Simulation summary

compound  symmetry  case  functional  remark  calculated band gap [eV]  experiment
Ag₃Cd  Pnma, #62  -  DFT-PBEsol  -  0.00  -
Ag₂S₂Sr  I4₁/amd, #141  -  PBE0  -  3.75  -
CoNiP₂Sr  C2, #5  -  SCAN+rVV10  -  0.00  -
Hf₂KPbSe₆  C2/c, #15  -  DFT-HSE06  -  0.00  -
TiPtNiHg  I-4m2  -  DFT-HSE06  -  0.00  -
AlGaRe₂Si₂  P4mm, #99  -  DFT (LDA)  -  0.24  -
CCo₂RhZn  P4/mmm, #123  -  PBEsol+DMFT  -  0.00  -
C₁₀H₁₀Cl₂CdN₆O₂  P1̄, #2  at 1 GPa  HSE12s  -  3.88  -
H₄Si  I4̄3m, #217  -  revPBE0  -  9.14  -
HfCo3B2  P6/mmm  -  DFT (LDA)  -  0.00  -
BiCrS₄  -  nanosheet  DFT-PBEsol  -  0.00  -
C₃OSn₄  R3̄m, #166  -  DFT-PBEsol  -  0.00  -
D019 Ir₃Mo  -  -0.5% biaxial strain in the (0001) plane  MS2  -  0.00  -
C18H10Cl2  P-1  at 2 GPa  DD-PBE0  -  2.19  -
AgAl₁₅Mo₃Ni₂  Cm, #8  -  DFT-HSE06  doubtful: the cell isn't fully relaxed  0.00  -
O₂Pu₂S  P3̄m1, #164  -  HSE12s  -  0.82  -
Cu₂Lu₂S₅  P4₂/m, #84  on the lattice of La2Cu2S5  PBEsol+DMFT  -  0.00  -
S₇Sn₃TeZr  P3m1, #156  +1.6% uniaxial strain along [1-100], other dimensions held  DFT-HSE06  -  0.00  -
In7N2PAs4  Imm2  at 3 GPa  DFT-PBEsol  -  0.00  -
Ga₂Ni₂Pb  P6₃/mmc, #194  on the lattice of Pt2PbGa2  PBEsol+DMFT  -  0.00  -
OZn  P3m1, #156  +1.2% uniaxial strain along [11-20]  DFT-PBEsol  -  0.59  unstrained OZn (P63mc): band gap 3.4 eV (0 K)
KOS₂V₂  P4/mmm, #123  -  r2SCAN+D3(BJ)-ATM  -  0.00  -
ScTe4  P4/mcc  -  HSE12s  -  0.00  -
Ti2Sn  P63/mmc  -  DFT (LDA)  -  0.00  -
BaBiHgNa  F4̄3m, #216  +1.5% biaxial strain in the (111) plane, other dimensions held  SCAN0  -  1.73  -
YB6  Pm-3m  -2% biaxial strain in the (110) plane  DFT-HSE06  -  0.00  -
LiGaSe2  Ibam  -  HSE06+D3(BJ)  -  2.61  LiGaSe2 (Pna21): band gap 3.57 eV
AlC₂Hf₄Te  P6̄m2, #187  -  PBEsol+SOC  -  0.00  -
K₂NbO₆Ta  Cm, #8  +2% uniaxial strain along [001]  DD-r2SCANH  -  4.03  unstrained KTa0.5Nb0.5O3 (alloy): band gap 3.6 eV
In4GaAs4Sb  R3m  -  WC  -  0.00  -
Cu2SnS2Te  Imm2  -  PBEsol0  -  1.62  -
CuPdV₃  I4mm, #107  +1.5% biaxial strain in the (001) plane  DFT-r2SCAN  -  0.00  -